Task: estimate the r2SCAN meta-GGA result for ZnCu2Y2 (P4/mbm).
Answer: average volume per atom 20.0 Å^3/atom

Task: estimate the r2SCAN meta-GGA result for VBa2S3F2 (Pnma).
Answer: average volume per atom 23.1 Å^3/atom